Simulation summary

* tetragonal Al4NiAgRu2 (space group P4mm): HSE formation energy per atom -0.7 eV/atom
* Cu2CdGeS3Se (space group Cm): PBEsol+D3(BJ) (remark: doubtful: it includes the strain energy of another functional's geometry) formation energy per atom -0.4 eV/atom